Computed values

Within rev-vdW-DF2, SiH(CH3)3* → Si(CH3)3* + H* on Mo(110) precovered with 8.0 Cl/nm² (1.12 nm² cell) (remark: this method missed its lab check on clean surfaces' barriers; the layer rearranges into a higher form than its reference, and a lower one may exist; the clean surface's value is doubtful) is found to have a coverage-induced shift of the transition-state energy from its clean-surface value, both relative to the gas phase of 0.55 eV.